abstraction GeH4(g) + O(g) → GeH3(g) + OH(g) by transition-state theory with Eckart tunneling on ωB97M-V//ωB97X-D3(BJ) → log10 per-collision reaction probability (HPL, 100 °C) -1.4, log10 per-collision reaction probability (HPL, 200 °C) -1.4, log10 per-collision reaction probability (HPL, 300 °C) -1.3, log10 per-collision reaction probability (HPL, 400 °C) -1.3
the reaction AlCl3* → AlCl2* + Cl* on Al/Sc-terminated Al3Sc(111) precovered with 2.5 (MeCp) per nm², 2.03 nm² cell by harmonic transition-state theory on rev-vdW-DF2 (remark: this method missed its lab check on clean surfaces' barriers; the surface itself rearranges; the layer rearranges into a higher form than its reference, and a lower one may exist; an adsorbed state may be short-lived; it may split as it lands; the saddle has no imaginary mode on a rigid slab; may include a further rebuilding of the surface; may be too fast, as any rise to the separated fragments isn't counted) → log10 of the rate constant of the forward reaction in s⁻¹ at 200 °C 12.1, log10 of the rate constant of the forward reaction in s⁻¹ at 300 °C 12.1, log10 of the rate constant of the forward reaction in s⁻¹ at 400 °C 12.1